{"formula": "AuAsSe", "sg": "P21/m", "xc": "r²SCAN", "average of the 8 shortest interatomic distances from the Au site [Å]": 2.952}